DFT results

- SnSi4C2Ge3 in Cm, -1% uniaxial strain along [001]: PBE density of states within about 0.2 eV of the Fermi energy 0.114 states/eV per atom, strain energy per atom 1.167 meV atom⁻¹, tension-positive uniaxial stress -2.092 GPa
- ScGe2SbTe5 in P3m1, trigonal, +1.5% biaxial strain in the (0001) plane: PBE calculated minimum direct energy gap 0.404 eV
- LuScO3 in P3m1, trigonal: SevenNet-0 (machine-learned potential) (remark: without LO-TO splitting) ω_max(Γ) 550 1/cm
- gray tin (Sn): LDA average distance from each atom to its closest neighbor 2.803 Å, length of lattice vector a 6.474 Å, average nearest-neighbor distance at the 4-coordinate Sn site 2.803 Å [observed: a = 6.49 Å (grey, 293 K)]
- Zr2W3N5 in R-3m, rhombohedral: PBEsol ΔE_f -0.74 eV per atom
- BaFe2ZrO6 in P4/mmm, tetragonal: PBE (remark: doubtful) maximum local spin moment 1.844 μB
- Ti2HfCN2 in Imm2, orthorhombic, +0.5% uniaxial strain along [100]: PBEsol maximum distance from Hf to its first-shell neighbors 2.223 Å, mean lateral strain ε_lat -0.109 %
- Ge3Si in P-4m2, tetragonal, -3% biaxial strain in the (100) plane: LDA mean atomic volume 20.3 Å³ per atom
- CdHgBr2I2 in P-4m2, tetragonal, +3% biaxial strain in the (001) plane: PBE+D3(BJ) length of lattice vector a 4.445 Å, c 11.22 Å, mass density 5.442 g/cm^3, average distance from each atom to its closest neighbor 2.752 Å, minimum first-shell distance around Cd 2.818 Å, maximum distance from Cd to its first-shell neighbors 2.818 Å
- Cs2NaScF6 in Fm-3m, cubic: LDA (remark: doubtful) harmonic average of the effective mass of holes over crystal directions 2.809 m0
- tetragonal WO3 in P4/ncc: revTPSS (remark: doubtful) conduction-band effective mass 0.25 m0 [observed: WO3 (P21/c): electron mass = 0.9 m_e (298 K, approximate value)]
- nitratine (NaNO3), +0.75% biaxial strain in the (0001) plane: PBEsol minimum optical phonon frequency ω_min at the Γ point (imaginary modes negative) 69.26 1/cm, ⟨ε_∞⟩ 2.277, long-wavelength index of refraction (isotropic average) 1.509, double refraction (n_e − n_o) -0.231 [observed: unstrained NaNO3 (nitratine, R-3c): refractive index = 1.5 (at 589 nm, mean refractive index); unstrained NaNO3 (nitratite, R-3c): size of the birefringence = 0.251 (at 589 nm, uniaxial negative)]
- hcp Co in P63/mmc, -1% biaxial strain in the (0001) plane: PBEsol lattice strain perpendicular to the (0001) planes 0.561 %
- SnGe2O6 in C222, orthorhombic: PBEsol calculated minimum direct energy gap 2.550 eV
- Ag5CuSn2 in Pmm2, orthorhombic, +3% biaxial strain in the (001) plane: PBE density of states within about 0.2 eV of the Fermi energy 0.249 states/eV per atom
- Ni3Sb in R-3m, rhombohedral, on the lattice of Ni3Ru: PBEsol calculated electronic band gap 0.00 eV